{"formula": "YPt6In", "sg": "P4/mmm", "xc": "r2SCAN meta-GGA", "average QTAIM charge of Y [e]": 1.80, "average QTAIM charge of Pt [e]": -0.49, "average QTAIM charge of In [e]": 1.13}